Calculated properties

Task: estimate the r²SCAN+U shifted to the HSE06 gap result for MoAlIn2O6 [#146].
Answer: n_o(589 nm) 2.21 and refractive index for 589 nm light polarised parallel to the c-axis 2.14

Q: What does DFT-r2SCAN give for Hf3Ti4As4 [Immm]?
A: The Bader partial charge averaged over Hf sites is 1.20 e, the Bader partial charge averaged over Ti sites is 0.98 e and the Bader partial charge averaged over As sites is -1.88 e.

Task: estimate the r²SCAN + spin-orbit coupling result for Cr2HgO7 [#145].
Answer: spin splitting ΔE_VB 0.00 meV, linear spin-splitting coefficient for holes 0.06 eV Å and spin splitting Δ_CB 4 meV

Task: estimate the r²SCAN+rVV10 result for YbNaRb2Br6 [#225].
Answer: energy above the hull (EAH) 14 meV/atom, E_coh 3.32 eV atom⁻¹, ρ 4.15 g/cc and SOC-corrected formation energy -1.935 eV atom⁻¹